| formula | case | theory | remark | result |
|---|---|---|---|---|
| rhombohedral MoS2 | substitutional germanium impurity at the molybdenum site (GeMo) | r2SCAN+rVV10 | - | net atomic charge of Ge from Bader analysis, defect charge state 0 1.25 e; net atomic charge of Ge from Bader analysis, defect charge state -1 1.26 e; net atomic charge of Ge from Bader analysis, defect charge state -2 1.27 e |
| a-InGaZnO4 (cooling rate 3 K/ps) | O atom (neighbours Ga at 1.83 Å (which has 4 O), Zn at 1.92 Å (4 O), Zn at 1.93 Å (4 O)), defect-free, quenched sample 1, 1 eV broadening, energy scale calibrated to ZnO's measured peak | LAK with a full core hole on r2SCAN geometries | such values missed their lab check; a learned potential made the glass | O K-edge absorption onset at a cross section of 0.25 Mb 532.51 eV; centroid energy of the O K-edge absorption spectrum between 528 and 548 eV 538.45 eV; O K-edge NEXAFS peak position (1st of 2) 534.9 eV; energy of the 2nd of 2 peaks in the O K-edge XANES 546.6 eV |
| wurtzite AlN with Sc on an Al site and O on an N site, paired, at the 180° domain wall on (10-10) | the zigzag inversion boundary IDB*, charge +1, defect at (0.333, 0.667, 0) and (0.333, 0.667, 0.5) of the non-polar parent's cell, one defect per 93 Å² of wall | r2SCAN+rVV10 | - | minimum O bond length in the lower-energy domain 1.93 Å; q_Bader(O) in the preferred domain -1.72 e |
| reaction Mo(N(CH3)2)4* → Mo(N(CH3)2)3* + N(CH3)2* on Si-terminated tetragonal MoSi2(112) precovered with 15.7 Si per nm² | 1.65 nm² cell | RPBE//rev-vdW-DF2 | the barrier may be too high, as the path starts above the reactants' lowest state; the search may have missed a lower arrangement of the layer; the layer is metastable | energy of the activated complex relative to the reactant in the gas phase 0.26 eV |
| gaseous IrF3Cl⁻ | triplet, anion of: chlorotrifluoroiridium | ωB97X-D3(BJ) | - | center-to-ligand d_min(Ir–F) 1.867 Å; maximum centre-to-ligand Ir–F distance 1.946 Å; interatomic distance d(Ir-Cl) 2.297 Å; smallest angle subtended at iridium by its chlorine and fluorine neighbours 91 degrees; widest angle at iridium between Ir–Cl and Ir–F bonds 180 degrees; θ_min(F–Ir–F) 89 degrees |
| interstitial H in a non-crystalline In-Ga-Zn mixed oxide (In:Ga:Zn = 1:2:1 by moles of metal) | - | r²SCAN | a learned potential made the glass; probably too shallow; leaves out levels buried in the valence band | scatter (standard deviation) over sites of the occupied Kohn-Sham level of H, q = -1 0.15 eV |
| bare W(110) slab | reaction RuCp2 → C10H9Ru* + H* (by C-H scission; RuCp2 = bis(cyclopentadienyl)ruthenium), 1.13 nm² cell, gas at 10 Pa | transition-state theory on rev-vdW-DF2//r2SCAN+rVV10 | this method missed its lab check on sticking probabilities; crowded by its periodic images; the adsorbed molecule has a nearly broken bond; with estimated vibrations | Arrhenius activation energy Ea with the adsorbed state as initial state, T = 250 °C 0.07 eV; log10 of the surface reaction rate constant relative to the adsorbed state, k in s⁻¹, T = 250 °C 12.4 |
| dissociation of gaseous GaH3(OH2) into GaH3 and H2O | - | B2GP-PLYP-D3(BJ)//ωB97X-D3(BJ) | not checked against measurements | BDE at 0 K 0.46 eV |
| bare MgO(100) surface | surface O atom (bonded to 4 Mg, and to Zr of the adsorbate; 0.4 Å above the adsorbate-free surface's top heavy atom) beside intact adsorbed Zr(NEtMe)4, coverage 0.71 per nm² | PBEsol ΔSCF on r2SCAN+rVV10 geometries | its lab check passed, but had no case like this | O 1s core ionization energy (relative to the vacuum level of the surface with no adsorbate, calibrated using one experimental peak) 534.10 eV; oxygen 1s core-electron binding energy shift (ΔCEBE) from the same level in the substrate 0.06 eV |
| the reaction O2* → 2 O* on Ru(0001) precovered with 2.5 acac per nm² | 1.59 nm² cell, acac: acetylacetonate | rev-vdW-DF2 | this method missed its lab check on clean surfaces' barriers; the barrier may be far too high, as the top wasn't joined to the reactant; any barrier to entering the layer is left out; no saddle, as the path falls straight to the products | Ea,app along the proposed path (gas-phase reactant as reference) -2.25 eV |
| gas-phase reaction Ir(CH2CHCHCH2)Cp → Ir(CH2CHCHCH)Cp + H | - | a collision-limit estimate on ωB97M-V//PBE0-D3(BJ) with Lindemann falloff | not checked against measurements | upper-limit log10 k (k in s⁻¹) at 300 °C with 100 Pa of N2 as bath gas -20.5 |
| Mo(NtBu)2(NMe2)2 adsorbed on hydroxylated α-Al2O3(0001), with 15.3 bridging OH per nm² | coverage 0.73 per nm², intact | r2SCAN+rVV10 | - | adsorbate charge state from Bader charge analysis (net charge, electron gain negative) 0.01 e; adsorption-induced vacuum level shift -0.10 eV |
| CH3NH2(ads) → CH3(ads) + NH2(ads) on mixed-terminated (Al/Rh) RhAl(110) | - | r2SCAN+rVV10//rev-vdW-DF2 | the same calculation in rev-vdW-DF2 missed its lab check | forward barrier Ea,fwd, referenced to the adsorbed reactant 1.96 eV; energy of the activated complex relative to the reactant in the gas phase 0.81 eV |
| Si2H6 adsorbed on bare β-Ga2O3(010) | coverage 0.73 per nm², intact | r2SCAN+rVV10 | the surface is metastable, as it has a lower form; at best metastable, as a reacted form is lower in r2SCAN+rVV10 | adsorption-induced vacuum level shift -0.58 eV |
| the gas-phase reaction InCl3 → InCl2 + Cl | - | PBE0-D3(BJ) | - | d(In-Cl) to the leaving ligand in the reactant 2.295 Å; total bond order to the leaving ligand (Wiberg-Mayer analysis) 0.93; relaxed force constant (1/compliance constant) of the scissile bond 232 N/m; net Bader charge on the leaving group in the reactant -0.54 e; De to unrelaxed fragments 360 kJ mol⁻¹ |
| Mo(110), with half a layer of O in threefold hollows (2×1) | O atom (bonded to H and C; donating an H bond to O) of intact adsorbed CF3COOH, coverage 0.89 per nm² | RPBE ΔSCF on r2SCAN+rVV10 geometries | not checked against measurements; at best metastable, as a reacted form is lower | binding-energy shift ΔEb of the O 1s photoemission peak after adding the work function of the surface without adsorbates, taking O attached to H and C in gas-phase CF3COOH as zero -3.21 eV |
| amorphous organosilicate dielectric (SiCOH) with a CH2 bridge fraction of 0.25 (model composition Si32C16O48H32) | reaction Si-C + NH3 → Si-NH2 + H-C of one molecule with one Si-C bond, at one 1.87 Å bond picked as typical, with the attacked Si bonded to 2 O and 2 C, and the leaving C to 2 H and 2 Si at angles of 109°, 110° and 111° to the bond | PBE0-D3(BJ) on r2SCAN+rVV10 geometries | the glass is a bond-switching model | computed electronic gap of the cell at k = 0 before the gas molecule enters 7.17 eV; computed Γ-point band gap of the supercell in the pre-reaction complex 7.10 eV; computed Γ-point band gap of the cell at the transition state 5.69 eV; computed product-state energy gap of the cell at the Gamma point 6.67 eV |
| Σ33 (441)[1-10] symmetric tilt grain boundary in fcc Al | - | LAK + Landauer transport | the same calculation in r2SCAN missed its lab check | area-specific resistance 0.343 fΩ m²; mean electron reflection probability 31.5 %; Landauer conductance per unit cross-sectional area 0.9186 ×10¹⁵ S/m² |
| ionizing collision of an electron with a free MoS3 molecule producing MoS2 + S⁺ + 2e | - | CCSD(T)//ωB97X-D3(BJ) | not checked against measurements; some of this molecule's thresholds have a large triples correction | thermochemical threshold Eth(0 K) 14.58 eV |
| one Sn atom on free-standing monolayer 1H-MoS2 with O substituting both S atoms of one column | at the transition state for passing through | r2SCAN+rVV10 | - | vertical distance from the sheet midplane 1.15 Å; q_Bader(Sn) 1.17 e; Hirshfeld spin moment of Sn 0.00 μ_B; total magnetization 0 μ_B; nearest-neighbour Sn–O distance 1.92 Å; nearest-neighbour Sn–Mo distance 2.56 Å |
| hydroxylated α-cristobalite SiO2(101) (single silanols, 4.9 OH/nm²) | Si atom (in ClH2Si; bonded to 2 H and Cl, and to O of the surface) of the adsorbed product of the step O-SiMe3* + SiH2Cl2 → O-SiH2Cl* + SiMe3Cl (earlier: SiMe3(NMe2) binds at O-H and loses NMe2 as HNMe2), coverage 0.61 per nm² | HSE06 ΔSCF on r2SCAN+rVV10 geometries | its lab check passed, but had no case like this; the product may have lower forms | Si 2p3/2 core ionization energy (relative to the vacuum level of the surface with no adsorbate, calibrated using one experimental peak) 108.34 eV; silicon 2p3/2 core-electron binding energy shift (ΔCEBE) from the same level in the substrate -0.35 eV |
| reaction Rh(EtCp)(CO)* → Rh(CO)* + (EtCp)* on Rh(111) | - | RPBE//rev-vdW-DF2 | DFT didn't follow the whole path | forward barrier Ea,fwd, referenced to the adsorbed reactant 0.82 eV |
| rutile TiO2 with 1 Ge for Ti in 8 formula units | (001) film at -2% biaxial strain, space group C2/m | r2SCAN+rVV10 | not checked against measurements | average bond length at the Ti sites 1.939 Å; min. Ti bond length 1.901 Å; effective coordination number (ECN) of titanium 6; maximum displacement d_max of Ti from its ideal site 0.07 Å; average bond length at the Ge sites 1.891 Å; min. Ge bond length 1.888 Å |
| Ge in place of one Sc atom 4.8 Å below the Sc-terminated ScSi(010) surface | axes c < a < b | BEEF-vdW on rescaled rev-vdW-DF2 geometries | the same calculation in rev-vdW-DF2 missed its lab check on pure metals; run without spin, though it may be magnetic | E_f(Ge_Sc) with respect to solid Ge and Sc 3.17 eV |